DFT results

At the HSE level, h-yttrium indate shows a calculated smallest valence-to-conduction band separation at the same k-point of 3.90 eV. According to r²SCAN, potassium calcium fluorocarbonate (P-6m2) has a modulus of rigidity (G) of 31 GPa and a Young modulus of 80 GPa. According to r2SCAN+rVV10, VBO4 (I-4) has a cell volume per atom of 13 Å^3/atom. At the r²SCAN level, CuAu-ordered GaInSb2 shows a crystal elongation from the Wulff construction of 1.02, a flatness of the equilibrium crystal shape of 1, a percentage area of the main crystallographic form in the equilibrium habit of 62 %, a weighted surface energy γ̄ (Wulff shape) of 0.49 J m⁻², a formation energy of a 5 nm nanoparticle of -0.099 eV per atom and a sphericity of the Wulff shape of 0.93.